First-principles data

Within HSE06, a Si dangling bond (backed by two Si and one Ge, a centre of the Pb family) with added CH3 near the interface of SiO2 on Si0.75Ge0.25(001) strained to the silicon lattice (0.9 angstroms inside the Si0.75Ge0.25 from interface 1) (remark: one site in one model; shallow levels aren't counted; a lower structure may be missing; its depth differs with its charge) is found to have a stable charge state q for EF anywhere in the Si0.75Ge0.25 band gap of 0.00 e.